DFT results

| Compound | Symmetry | Case | Method | Remark | Result |
|---|---|---|---|---|---|
| U-Ni-Bi compound UNiBi₂ | P4/nmm, #129 | - | DFT-r2SCAN | not the ground state | density of electronic states g(E) within roughly 0.2 eV on either side of the Fermi level 0.686 states/eV per atom; spin polarisation of the electronic states near the Fermi level 34.47 %; maximum atom-resolved spin moment 2.532 μ_B |
| MnNi5Cu2 | I4/mmm | at 8 GPa | DFT-r2SCAN | - | density of electronic states g(E) within roughly 0.2 eV on either side of the Fermi level 0.522 states/eV per atom; spin polarisation of the electronic states near the Fermi level -45.70 %; maximum atom-resolved spin moment 3.445 μ_B |
| ZrS | P4/nmm | - | GFN1-xTB (tight binding) | - | density of electronic states g(E) within roughly 0.2 eV on either side of the Fermi level 3.762 states/eV per atom; average band velocity magnitude at EF 0.789 10⁵ m/s |
| Y-Ag-Al compound Y₄AgAl₃ | Pmm2, #25 | - | DFT (LDA) | - | density of electronic states g(E) within roughly 0.2 eV on either side of the Fermi level 1.032 states/eV per atom |
| Fr3RbAg4 | Pmmm | - | r²SCAN+SOC | - | density of electronic states g(E) within roughly 0.2 eV on either side of the Fermi level 0.050 states/eV per atom |
| Ni-Ir-Cu compound NiIrCu₆ | P4/mmm, #123 | +2% biaxial strain in the (001) plane, other dimensions held | DFT (LDA) | - | density of electronic states g(E) within roughly 0.2 eV on either side of the Fermi level 0.737 states/eV per atom |
| W₂NbSe₄Te₂ | P3m1, #156 | - | rVV10 | - | density of electronic states g(E) within roughly 0.2 eV on either side of the Fermi level 0.533 states/eV per atom |
| Hf₂NbSi₂Ge | Cmmm, #65 | - | HLE17 | doubtful | density of electronic states g(E) within roughly 0.2 eV on either side of the Fermi level 0.513 states/eV per atom |
| Ti₃VB₄ (titanium vanadium boride) | Cm, #8 | +1.5% uniaxial strain along [100], other dimensions held | DFT-r2SCAN | - | density of electronic states g(E) within roughly 0.2 eV on either side of the Fermi level 0.451 states/eV per atom; strain energy 2.961 meV/atom; uniaxial tensile stress (negative in compression) 6.456 GPa |
| Mg-Rh-Ni-In compound MgRhNiIn | F4̄3m, #216 | - | DFT-HSE06 | - | density of electronic states g(E) within roughly 0.2 eV on either side of the Fermi level 0.381 states/eV per atom; average band velocity magnitude at EF 6.865 10⁵ m/s |
| Fe-Pt-Ni compound FePt₂Ni | P2/m, #10 | - | AM05 | - | density of electronic states g(E) within roughly 0.2 eV on either side of the Fermi level 0.932 states/eV per atom; average band velocity magnitude at EF 3.456 10⁵ m/s; spin polarisation of the electronic states near the Fermi level -59.75 %; maximum atom-resolved spin moment 3.024 μ_B |
| La₄NiPdN₄ (lanthanum nickel palladium nitride) | Cmmm, #65 | - | GAM | - | density of electronic states g(E) within roughly 0.2 eV on either side of the Fermi level 0.204 states/eV per atom |